compound & symmetry & case & theory & remark & substitution energy E_sub [eV] \\
\hline
Cl6 Cu1 Li5 & P3m1, trigonal & Cd_Li defect (site 2 of 5), 1 in 15 & MACE-MPA-0+D3(BJ) (machine-learned potential) & - & 2.93 \\
inverse spinel magnesium gallate & Imma, orthorhombic & Zn_Ga defect (4-fold site), 1 in 16 & r2SCAN & - & 3.43 \\
As1 Ga1 In2 Sb2 & P3m1, trigonal & Te_Sb defect (next to 1 Ga and 3 In), 1 in 12 & PBEsol & doubtful & -0.14 \\
B4 Ge1 Li1 & Pmmm, orthorhombic & In_Li defect, 1 in 4 & PBE & - & 1.52 \\
ordered Ge0.4375Si0.5625 & Pm, monoclinic & P_Si defect (site 5 of 9), 1 in 18 & r2SCAN & doubtful: it includes the strain energy of another functional's geometry & 0.43 \\
Sn2Si3Ge5 & Cm & Al substituting for Sn (site 2 of 2), 1 in 6 & PBE & doubtful & -0.12 \\
Hf1 Nb1 S4 & P-3m1, trigonal & Ta_Nb defect, 1 in 4 & PBE & doubtful: it includes the strain energy of another functional's geometry & -0.13 \\
ordered Hf0.5Zr0.5 & P-6m2, hexagonal & Mo_Hf defect, 1 in 18 & PET-MAD-S 1.6 (machine-learned potential) & - & 1.16 \\